When a Wulff-shaped particle of θ (C2/m) Al2O3 (bare, from bulk and surface energies alone) is calculated with r²SCAN+rVV10 (remark: this method missed its lab check), the equivalent sphere diameter below which it is more stable than the α (corundum, R-3c) phase (at that phase's density) is 4.2 nm.